Computed values

crystal; symmetry; system; method; remark; result
Si28B24N54C8H10 model of amorphous SiBCN with 8 at.% hydrogen; -; one HF molecule, lowest-energy site in one cell, centered 2.51 Å from the nearest atom of the pristine glass, shortest contact H–N 1.53 Å; rev-vdW-DF2 on r2SCAN+rVV10 geometries; "not checked against measurements; the glass is a bond-switching model; for the intact gas, which may also react with the glass"; ΔE_sol (free gas → dissolved state, negative if exothermic) -0.84 eV
C2H5 adsorbed on Mo(110); -; 1.12 nm² of surface per periodic cell; rev-vdW-DF2; -; "work function for an areal density of 3.6 adsorbates per nm² 3.19 eV; mean Bader charge per adsorbate at 3.6 per nm² -0.55 e; work function for an areal density of 4.5 adsorbates per nm² 3.10 eV; mean Bader charge per adsorbate at 4.5 per nm² -0.55 e; work function for an areal density of 5.3 adsorbates per nm² 3.13 eV; mean Bader charge per adsorbate at 5.3 per nm² -0.54 e"
SiMe4 adsorbed on chlorinated monoclinic HfO2(-111), with 2.3 terminal Cl and 6.9 bridging Cl per nm²; -; coverage 0.76 × 10¹⁴ cm⁻², molecular state; r2SCAN+rVV10; -; shortest nonbonded H···Cl distance between adsorbate H and surface Cl 2.92 Å
Rh; Fm-3m; free-standing 0.76 nm thick (100) film, 4 atomic layers, with 6.9 Cl atoms/nm² adsorbed in an ordered layer on the top face; DFT (r2SCAN); -; electronic density of states D(E_F) per atom of the conducting material 1.63 states/(eV atom)
alpha-quartz silicon(IV) oxide; -; beryllium replacing silicon, charge -1, spin 1/2, about C1 symmetry, nucleus: O with 2 Si at 1.62 Å, 2.66 Å from the atom with the most spin; r2SCAN on HSE06 geometries; in a test radical the isotropic part was over 25% off the all-electron value; "a_iso(¹⁷O) -9.22 MHz; A_dip(¹⁷O) (A∥ = A_iso + 2A_dip) -2.45 MHz"
P42/nmc tetragonal HfO2, Fe on 6.25% of cation sites, compensating O vacancies on 1.56% of O sites; -; cell and ions relaxed to zero stress, single Hf30Fe2O63 SQS cell; r2SCAN+rVV10; the tetragonal cell is distorted, and is tetragonal only on average; "Born effective charge Z* of Fe (average) 3.41 e; Born effective charge Z* of Hf (average) 5.21 e; Born effective charge Z* of O (average) -2.59 e"
the gas-phase dissociative ionization e⁻ + AsH(tBu) → As(tBu)⁺ (rearranged) + H + 2 e⁻; -; -; B2GP-PLYP-D3(BJ)//ωB97X-D3(BJ); not checked against measurements; thermodynamic threshold energy at 0 K 10.66 eV
surface reaction SiH2OH_ads → SiH2_ads + OH_ads on tetragonal WSi2(112), Si termination; -; -; r2SCAN+rVV10//rev-vdW-DF2; the same calculation in rev-vdW-DF2 missed its lab check; E_a from the adsorbed reactant 0.12 eV
reaction Zr(CH3)(Cp)* → Zr(CH3)* + (Cp)* on Si-terminated ZrSi2(021) (axes c < a < b); -; -; optB88-vdW//rev-vdW-DF2; the same calculation in rev-vdW-DF2 missed its lab check; E_a from the adsorbed reactant 2.05 eV
4H-carborundum; P63mc, #186; iron replacing silicon, 4H polytype, charge -2, spin 2, on the hexagonal site of Si, about Cs symmetry, nucleus: Si with 4 C at 1.82 to 1.91 Å, 3.07 Å from the atom with the most spin, mean of 3 alike; DD-PBE0 on HSE06 geometries; sensitive to the k-mesh; N↑ − N↓ in the atom's Voronoi cell 0.024 electrons
neutral La atom interacting with a neutral Hf atom in vacuum; -; lowest state found, referenced to the free atoms; scalar-relativistic MP2; "not checked against measurements; lacks spin-orbit coupling, which matters here"; "interaction potential at an internuclear distance of 2 Å 0.843 eV; interaction potential at an internuclear distance of 2.2 Å -1.963 eV; interaction potential at an internuclear distance of 2.4 Å -2.776 eV"
Ti(0001) with a single Ti adatom; -; -; transition-state theory on RPBE with PBEsol's prefactor; "the same calculation in r2SCAN+rVV10 missed its lab check on barriers; only a scale, as the barrier is under 3 kT"; "hopping rate per path in the easiest direction at 100 °C 9.8e+10 s⁻¹; hopping rate per path in the easiest direction at 250 °C 2e+11 s⁻¹; hopping rate per path in the easiest direction at 400 °C 3e+11 s⁻¹"
clean Ga-adatom GaN(000-1)-(2×2) surface; -; "reaction SiH4(g) → SiH3* + H* (dissociative adsorption; SiH3 goes to the Ga adatom and H to the N rest atom) at an adatom and the nearest rest atom (bare Ga and bare N), cell cross-section 1.05 nm² parallel to the surface"; r2SCAN+rVV10; -; "r(Si-Ga), bond formed, in the product geometry 2.37 Å; r(H-N), bond formed, in the product geometry 1.02 Å"
Li2Sb; P-62c, #190; geometry optimized at the r²SCAN level; r2SCAN + spin-orbit coupling + Boltzmann transport with a constant relaxation time; "the same calculation in r2SCAN missed its lab check on Hall coefficients for a constant mean free path; a component's sign depends on the scattering that is assumed; may not be converged; so anisotropic that a polycrystal's value can lie far from the mean"; "ordinary Hall coefficient for B ∥ a and ω_cτ ≪ 1 at 295 K (R_H < 0 for electrons) 8.05 ×10⁻¹⁰ m³/C; initial slope dρ_H/dB of the ordinary Hall resistivity at 295 K for B ∥ c (negative if electron-like) 193 ×10⁻¹⁰ m³/C; ordinary Hall coefficient R_0 in the weak-field limit at 295 K, averaged over directions (negative for electron-like carriers) 69.8 ×10⁻¹⁰ m³/C"
alpha-aluminum(III) oxide; R-3c, #167; nitrogen replacing oxygen neighboring a vacant oxygen site, charge 0, spin 1/2, about C1 symmetry, nucleus: Al with 5 O at 1.84 to 1.94 Å, 3.39 Å from the atom with the most spin; hybrid DFT (HSE06); -; "²⁷Al C_Q 7.14 MHz; EFG asymmetry parameter η 0.21; N↑ − N↓ in the atom's Voronoi cell 0.229 electrons; s-projected spin magnetization within the atom's PAW sphere 0.020 electrons; p contribution to the site's PAW-sphere spin magnetisation 0.031 electrons; d-orbital spin population in the atom's PAW sphere 0.010 electrons"
CH3NCCH* + O* → CH2NCCH* + OH* on Ru(10-11); -; -; rev-vdW-DF2; not checked against measurements; reaction energy relative to isolated adsorbed species, without coadsorbate interactions 0.59 eV
CH2C* decomposition to CHC* + H* on the Si termination of C49-TiSi2(021) in the a < c < b cell setting; -; -; r2SCAN+rVV10//rev-vdW-DF2; the same calculation in rev-vdW-DF2 missed its lab check; E_a from the adsorbed reactant 0.88 eV
TiAl3; I4/mmm; N trapped at a vacancy of Al, the lowest of the inequivalent Al sites, N next to 3 Al and 2 Ti; PBEsol on rescaled r2SCAN geometries; not checked against measurements; "vacancy trapping energy of interstitial nitrogen neglecting zero-point energy (positive when trapping is favorable) 0.95 eV; zero-point-corrected vacancy binding energy E_bind of interstitial N (ZPE from r2SCAN, positive when binding is favorable) 0.95 eV"
clean Si(100)-p(2×2) with buckled dimers; -; "band of the rock of CH3 bonded to Si (the highest in wavenumber of 3 such; 3 modes per cell) at the reacting site after the step SiMe3Cl → SiMe3* + Cl*, cell covering 1.2 square nanometres"; r2SCAN+rVV10; the product may have lower forms; "harmonic wavenumber of the lowest mode in the band 843 cm-1; highest harmonic normal-mode frequency within the band 859 cm-1"
amorphous InGaZnO4 with a low mass density of 4.75 g cm⁻³; -; "O atom (bonded to 1 In, 1 Ga and 1 Zn; 3.88 Å from the defect) at an O vacancy (charge +2; the missing O was bonded to 2 In and 1 Ga; nearest metals In at 2.2 Å, Ga at 2.3 Å, Zn at 2.8 Å and In at 3.3 Å)"; DFT (r2SCAN); "not checked against measurements; a learned potential made the glass; includes a lasting rearrangement of the glass; without the cell's charged background, about 0.2 eV higher per unit of positive charge; with the core hole its sign may differ"; "ΔE_B(O 1s, initial state) with respect to the pristine-film O average -0.18 eV; O 1s binding energy shift without final-state effects, relative to the same atom in the absence of the defect -0.04 eV"
gas-phase reaction Si(CH3)3(N(CH3)2) → Si(CH3)(N(CH3)2) + C2H6; -; -; r2SCAN-D4//PBE0-D3(BJ); not checked against measurements; 298 K enthalpy of reaction 212.2 kJ mol⁻¹
CH3NH2 on the mixed aluminum/nickel-terminated NiAl (110) surface; -; -; r2SCAN+rVV10//rev-vdW-DF2; the same calculation in rev-vdW-DF2 missed its lab check; "binding energy to the surface (negative if bound) -1.19 eV; formation energy relative to CH4(g), NH3(g) and H2(g) -0.04 eV"
gaseous NiCl2(py); -; name: dichloro(pyridine)nickel; PBE0-D3(BJ)//ωB97X-D3(BJ); "not checked against measurements; a ground state's spin is unsure"; AIE 9.31 eV
cleavage of the RhF2–H bond in gas-phase RhHF2; -; -; PBE0-D3(BJ)//ωB97X-D3(BJ); not checked against measurements; bond dissociation energy D_0 2.02 eV